Calculated properties

crystal; symmetry; theory; result
Y6C3Te2; No. 12; rev-vdW-DF2; volume 23 Å³ per atom
spinel ZnIn2O4; Fd-3m; AMSET without the carriers' screening of phonons (r2SCAN's bands fitted to HSE06's, with spin-orbit coupling); "mobility of electrons at 600 K by AMSET 52 cm²/(V s); peak power factor with electrons at 600 K by AMSET 2.3 μW/(cm K²); Seebeck coefficient with 10¹⁹ electrons per cm³ at 600 K by AMSET -185 μV/K; peak figure of merit with electrons at 600 K for an assumed lattice 0.12; mobility of electrons at 600 K by AMSET along the second-best axis 52 cm²/(V s); rate at which polar phonons scatter electrons in the pure crystal at 600 K 132.8 per ps"